First-principles data

Within HSE06 on r2SCAN geometries, a Ga atom (bonded to 4 O; 2.60 Å from the defect) at an O vacancy (charge 0; the missing O was bonded to 1 In, 1 Ga and 1 Zn; nearest metals Zn at 1.6 Å, Ga at 1.9 Å, In at 1.9 Å, Ga at 2.6 Å and Ga at 3.0 Å) in InGaZnO4 with an amorphous structure (remark: such values missed their lab check; a learned potential made the glass; the sign means little, as η is near 1) is found to have a quadrupole coupling C_Q of ⁷¹Ga of -17.6 MHz.